Simulation summary

crystal & space group & case & functional & remark & result \\
\hline
bixbyite yttrium sesquioxide & - & complex formed by Si replacing Y and N replacing O, charge +3, spin 1/2, on the Y site with 6 O at a mean 2.28 Å, about C1 symmetry, nucleus: O with 1 N at 1.38 Å and 3 Y at 2.30 to 2.55 Å, 1.38 Å from the atom with the most spin & HSE & - & principal ¹⁷O hyperfine value (smallest in size) 13.9 MHz; principal ¹⁷O hyperfine value (middle in size) 17.7 MHz; principal ¹⁷O hyperfine value (largest in size) -90.6 MHz; core-polarization part of the isotropic ¹⁷O hyperfine coupling 27.7 MHz \\
gallium zinc oxide (amorphous, 5 Ga per 1 Zn) & - & O atom (bonded to 3 Ga; 3.93 Å from the defect) at interstitial H (charge +1; as a hydroxyl; nearest metals Ga at 2.3 Å, Ga at 2.3 Å, Ga at 2.5 Å, Ga at 3.3 Å and Ga at 3.3 Å) & LAK on r2SCAN geometries & such values missed their lab check; a learned potential made the glass & quadrupole coupling C_Q of ¹⁷O 5.14 MHz \\
a-Si2N2O whose surface holds 1.7 NH2, 3.4 OH and 3.4 NH per nm² & - & F atom (bonded to C; one of 6 alike) of intact adsorbed hexafluoroacetylacetone (enol), coverage 0.85 × 10¹⁴ cm⁻² & r2SCAN ΔSCF on r2SCAN+rVV10 geometries & its lab check passed, but had no case like this; one small patch, and a learned potential made the glass; the surface is metastable, as it has a lower form; at best metastable, as a reacted form is lower & core-level F 1s binding energy (from the vacuum level of the adsorbate-free surface, calibrated to one measured line) 693.22 eV \\
isolated W(ads) on biaxially strained Au(111) (ε = −3%, compressive) & - & - & RPBE & the same calculation in r2SCAN+rVV10 missed its lab check on metal adatoms; the adatom is metastable, as it's lower once it enters or rearranges the surface & adsorption energy from the free atom (negative if bound) -2.689 eV \\
B–O bond breaking by HF2⁻(aq) in the B(OH)2-OSi(OH)3 cluster model of borosilicate glass & - & no added explicit waters, c(etchant) = 1 mol dm⁻³, via an associative pathway & LC-ωPBE-D3(BJ)/SMD//B3LYP-D4 & this method missed its lab check; with so few waters the barrier may be far off & Gibbs energy barrier at 25 °C (largest rise from the reactants or any minimum reached first) 59.5 kJ/mol; log10 of the Eyring rate per bond in s⁻¹ (25 °C, 1 mol/L of etchant) 2.4 \\
HfO2 & Pca21 & Y on Hf's site next to interstitial H, charge +1, spin 1/2, about C1 symmetry, nucleus: Hf with 7 O at 2.03 to 2.31 Å, 4.53 Å from the atom with the most spin & r2SCAN on HSE06 geometries & the electron may be partly the host's own; the isotropic part lacks core polarization & isotropic ¹⁷⁷Hf hyperfine coupling a 0.96 MHz; axial ¹⁷⁷Hf hyperfine coupling b (A∥ = a + 2b) 2.31 MHz \\
OH-terminated AlN(0001) with H2O replacing OH on one in four of the top Al atoms & - & Cl atom (bonded to Si; accepting an H bond from O; one of 2 alike) of intact adsorbed SiCl4, coverage 1.00 × 10¹⁴ cm⁻² & PBEsol ΔSCF on r2SCAN+rVV10 geometries & its lab check passed, but had no case like this; the slab has an unscreened polarization field; the surface is metastable, as it has a lower form; partly dissociated, with a bond stretched by over 18%; the slab's own field lowers the top's lines by roughly 0.55 eV against the substrate's; a bond of the surface opens & core-level Cl 2p3/2 binding energy (from the vacuum level of the adsorbate-free surface, calibrated to one measured line) 204.20 eV \\
amorphous In-Ga-Zn oxide (In:Ga:Zn = 2:1:3) & - & O atom (of a hydroxyl; neighbours Zn at 2.10 Å (which has 4 O), In at 2.24 Å (6 O), In at 2.30 Å (6 O); H at 0.984 Å; 0.98 Å from the defect) at interstitial H (charge +1; as a hydroxyl; nearest metals Zn at 2.4 Å, Zn at 2.4 Å, In at 2.5 Å, In at 2.6 Å and In at 2.7 Å) & r2SCAN with half a core hole & such values missed their lab check; a learned potential made the glass & shift of the onset of the O K-edge absorption (relative to the same atom without the defect) 2.01 eV; shift of the centroid of the O K-edge absorption (relative to the same atom without the defect) 1.33 eV \\
Ga replacing Al near the interface between an Al2O3 overlayer and Al0.25Ga0.75N(0001) & - & 2.2 Å into the amorphous Al2O3 from interface 1, the Ga face, (0001), of Al0.25Ga0.75N against Al2O3, at a site bonded to 5 O, Fermi level at the VBM of Al0.25Ga0.75N, against α-Ga and fcc Al & HSE & one site in one model; a hybrid's energy for a metal is a doubtful reference; not checked against measurements & formation energy (charge 0) 2.79 eV \\
gaseous La(thd)3(bipy) & - & derived from a hypothetical crystal (space group P-1, 2 formula units per primitive cell) with the packing of the Dy analogue & rev-vdW-DF2 & - & dipole moment 6.49 D; lowest harmonic wavenumber 8 cm-1; mean La-O bond length 2.446 Å; mean La-N bond length 2.745 Å \\
SiH3Cl* → SiH3* + Cl* on Si-terminated C54-TiSi2(111) with preadsorbed CH3CH(CH3)O at 4.4 nm⁻² & - & surface cell area 1.36 nm² & harmonic transition-state theory on rev-vdW-DF2 & this method missed its lab check on clean surfaces' barriers; the surface itself rearranges; the layer rearranges into a lower form than its reference; an adsorbed state may be short-lived; the layer has a lower arrangement that the search missed; the saddle has no imaginary mode on a rigid slab; counts from the reactant's rearranged layer; the top may be too high, as its layer is in a higher form than the reactant's; the search may have missed a lower arrangement of the layer; further bonds break past the saddle & log10 of the forward rate constant in s⁻¹ (200 °C) 1.5; log10 of the forward rate constant in s⁻¹ (300 °C) 2.9; log10 of the forward rate constant in s⁻¹ (400 °C) 3.9 \\
a-InGaZnO4 model prepared by cooling at 3 K/ps & - & O atom (neighbours Ga at 1.90 Å (which has 4 O), Zn at 1.96 Å (4 O), Ga at 1.97 Å (4 O), Zn at 2.12 Å (5 O); 3.67 Å from the defect) at interstitial H (charge -1; as H on metal; nearest metals Zn at 1.6 Å, Ga at 1.7 Å, Zn at 3.0 Å, Ga at 3.2 Å and In at 3.3 Å) & r2SCAN ΔSCF & not checked against measurements; a learned potential made the glass; usually not the lowest form at this charge; without the cell's charged background, about 0.2 eV higher per unit of positive charge & core-level O 1s binding-energy shift (relative to its element's mean in the defect-free film) 0.19 eV \\
amorphous In-Ga oxide (In:Ga = 1:1) & - & O atom (bonded to 1 In and 2 Ga; 3.92 Å from the defect) at an O vacancy holding one H (charge -1; as H on metal; the missing O was bonded to 1 In and 3 Ga; nearest metals In at 1.5 Å, Ga at 1.7 Å, Ga at 2.1 Å, Ga at 2.7 Å and Ga at 3.0 Å) & LAK on r2SCAN geometries & such values missed their lab check; a learned potential made the glass; metals trap two of the electrons, and in HSE06 such forms are almost never as stable as charge +1; includes a lasting rearrangement of the glass; the sign means little, as η is near 1 & quadrupole coupling C_Q of ¹⁷O 4.06 MHz \\
SnH3–N(SiMe3)2 bond cleavage in gaseous SnH3[N(SiMe3)2], releasing N(SiMe3)2 & - & hmds: bis(trimethylsilyl)amido & ωB97M-V//ωB97X-D3(BJ) & not checked against measurements & bond dissociation energy at 0 K 3.41 eV \\
adsorbate-free Cu (111) facet & - & C atom (bonded to H and 2 C; one of 5 alike) of intact adsorbed SiPh(OMe)3, coverage 0.67 × 10¹⁴ cm⁻² & PBEsol ΔSCF on r2SCAN+rVV10 geometries & its lab check passed, but had no case like this & core-level C 1s binding energy (from the Fermi level, calibrated to one measured line) 284.34 eV \\
a single Ni adatom on Ag(100) & - & - & transition-state theory on PBEsol with r2SCAN+rVV10's prefactor & the same calculation in r2SCAN+rVV10 missed its lab check on barriers & rate per path of hopping in the easiest direction (25 °C) 0.00021 s⁻¹; rate per path of hopping in the easiest direction (100 °C) 0.40 s⁻¹; rate per path of hopping in the easiest direction (250 °C) 2200 s⁻¹; rate per path of hopping in the easiest direction (400 °C) 260000 s⁻¹ \\
an O vacancy with added H near the interface of monoclinic HfO2(001) on amorphous SiO2 & - & 2.0 Å into the amorphous SiO2 from interface 1 & HSE & one site in one model & net spin moment (charge state 0) 1 μB; length of the H atom's shortest bond, to Si (charge state 0) 1.446 Å; intrinsic atomic orbital (IAO) charge of the H atom (charge state 0) -0.20 e; largest Hirshfeld spin of one atom, on Si (charge state 0) 0.67 μB \\
PtSSe (Se-Pt-S from the top) on PtS2 halfway between AbC AbC and AbC BcA stacking & - & site letters run upward, cations lowercase and anions uppercase, layers constrained to equal in-plane lattice constants & rev-vdW-DF2 & not checked against measurements; sensitive to the choice of valence shells & energy relative to AbC AbC stacking 68.75 meV per unit cell; interlayer spacing between the facing atomic planes 2.933 Å \\
gas-phase dissociative ionization e⁻ + RhCp(NCMe) → RhCp + MeCN⁺ + 2 e⁻ & - & NCMe: acetonitrile & ωB97M-V//ωB97X-D3(BJ) & not checked against measurements & thermochemical threshold energy at 0 K 13.18 eV \\
gas-phase ligand-exchange reaction BH2CH3 + SiH4 → BH3 + SiH3CH3 & - & - & transition-state theory with Eckart tunneling on CCSD(T)//ωB97X-D3(BJ) & not checked against measurements & log10 of the rate constant in cm³ molecule⁻¹ s⁻¹ (100 °C, high-pressure limit) -25.3; log10 of the rate constant in cm³ molecule⁻¹ s⁻¹ (200 °C, high-pressure limit) -22.9; log10 of the rate constant in cm³ molecule⁻¹ s⁻¹ (300 °C, high-pressure limit) -21.3; log10 of the rate constant in cm³ molecule⁻¹ s⁻¹ (400 °C, high-pressure limit) -20.1 \\
NH2* dissociating to NH* + H* on Al/Cu-terminated θ-CuAl2(101) & - & - & optB88-vdW//rev-vdW-DF2 & not checked against measurements & reaction energy (each species adsorbed separately) -0.04 eV \\
[Cu(C6H4O2)2]³⁻ anion in water & - & roughly seesaw, singlet, ligand bound by 4 phenolic O; ligand, in any protonation state: catecholate & B3LYP-D4/C-PCM with no outer waters & - & zero-point energy 444.8 kJ/mol; coordination number of Cu 4 \\
polar orthorhombic HfO2 (space group Pca2_1) with compensating V_O on 1.56% of O sites and La on 6.25% of cation sites, the dopants filling adjacent cation planes normal to the b axis in turn & - & Hf30La2O63 cell at its equilibrium lattice parameters & r2SCAN+rVV10 & - & mean Born effective charge of La 4.27 e; mean Born effective charge of Hf 5.18 e; mean Born effective charge of O -2.60 e \\
amorphous indium gallium zinc oxide with an atomic ratio of In:Ga:Zn = 1:4:1 & - & O atom (bonded to 2 Ga; to 3 Ga without the defect; 2.62 Å from the defect) at an O vacancy holding two H (charge +2; as one H on metal and a hydroxyl; the missing O was bonded to 2 Ga and 1 Zn; nearest metals Ga at 1.8 Å, Ga at 1.9 Å, Zn at 2.6 Å, Ga at 2.9 Å and Ga at 3.7 Å) & r²SCAN & such values missed their lab check; a learned potential made the glass & quadrupole coupling C_Q of ¹⁷O 5.46 MHz; field-gradient asymmetry η 0.73 \\
gaseous AlMe2(Me-amd) & - & name: (N,N'-dimethylacetamidinato)dimethylaluminium & G0W0@ωB97X-D3(BJ)//ωB97X-D3(BJ) & - & binding energy of occupied level 1 (counted from the highest, with levels of like energy grouped) 8.3 eV \\
aqueous 1:1 reaction of [Mn(H2O)6]³⁺ with the SO4²⁻ anion yielding [Mn(SO4)(H2O)5]⁺ plus H2O & - & ligand, in any protonation state: sulfate & PBE0-D3(BJ)/SMD//B3LYP-D4 with 12 explicit outer waters & the same calculation in ωB97M-V/SMD missed its lab check; the method's mean absolute error on like measurements is 3.3 log units & log10 of the binding constant at 25 °C 11.1 \\
gallium zinc oxide (amorphous, 1 Ga per 1 Zn) & - & O atom (bonded to 1 Ga and 3 Zn; to 1 Ga and 2 Zn without the defect; 3.06 Å from the defect) at an O vacancy holding two H (charge 0; as two H on metals; the missing O was bonded to 2 Ga and 1 Zn; nearest metals Ga at 1.7 Å, Ga at 2.9 Å, Ga at 3.1 Å, Zn at 3.6 Å and Ga at 3.7 Å) & LAK on r2SCAN geometries & such values missed their lab check; a learned potential made the glass; includes a lasting rearrangement of the glass; the sign means little, as η is near 1 & quadrupole coupling C_Q of ¹⁷O 2.13 MHz \\
wurtzite CdS (P63mc) with In on 1.39% of the Cd sites (2.8×10²⁰ cm⁻³) & - & periodic array of neutral dopants, at the undoped r2SCAN+rVV10 lattice, no spin-orbit coupling & r²SCAN & not checked against measurements & dopant scattering potential for electrons (rms matrix element times cell volume, between states 0.31 Å⁻¹ apart and 0.46 eV from the band edge) 220 eV Å³ \\
hydroxylated β-Ga2O3(010) at a terminal OH coverage of 5.8 nm⁻² and a bridging OH coverage of 5.8 nm⁻² & - & surface O atom (bonded to H and Ga, and to Ga of the adsorbate; 0.3 Å below the adsorbate-free surface's top heavy atom) beside the adsorbed product of the step O-GaEt2* + O3 → O-GaEt(CH2CH2-OOOH)* (earlier: GaEt3 binds at O-H and loses Et as C2H6), coverage 0.73 × 10¹⁴ cm⁻² & r2SCAN+rVV10 & the product may have lower forms & bond length O-H 0.97 Å; bond length O-Ga 1.91 Å; bond length O-Ga (to the adsorbate) 1.98 Å \\
greenockite (cadmium monosulfide) & - & interstitial Li atom & r2SCAN+rVV10 & - & Bader charge of the Li atom (defect charge +1) 0.90 e \\
ordered Mg0.75Cd0.25Te & P-43m & interstitial Si atom, ordered alloy & HSE & a lower state may be missing; spin-orbit coupling matters here, and is left out; a charge may not be stable; the host's gap may be too narrow; this method missed its lab check & transition level above valence band (+2/+1) 1.27 eV; transition level below conduction band (+2/+1) 1.48 eV; transition level above valence band (+1/0) 1.43 eV; transition level below conduction band (+1/0) 1.32 eV; transition level above valence band (0/-1) 2.47 eV; transition level below conduction band (0/-1) 0.29 eV \\
rock salt-type GaN:Mg,Sn (4.17% Mg, 4.17% Sn, relative to all cations) & - & relaxed lattice parameters and positions (zero stress), one Ga44Mg2Sn2N48 SQS, no configurational averaging & HSE06 on r2SCAN+rVV10 geometries & not checked against measurements & highest filled level relative to the wurtzite phase's (aligned at the anions) 0.11 eV; lowest empty level relative to the wurtzite phase's (aligned at the anions) -1.03 eV \\